Simulation summary

| compound | symmetry | case | theory | remark | top zone-centre optical mode [cm^-1] |
|---|---|---|---|---|---|
| LaGa2 | I41/amd | - | DFT (r2SCAN) | without LO-TO splitting | 236 |
| PbGe4SiN8 | R3m | - | PET-OMat-S (machine-learned potential) | without LO-TO splitting | 762 |
| W2RhAl | I4/mmm | - | hybrid DFT (HSE06) | without LO-TO splitting | 338 |
| MnAl | Pm-3m | ε_biax = +1.6% in the (110) plane, all other strains zero | DFT (r2SCAN) | without LO-TO splitting | 303 |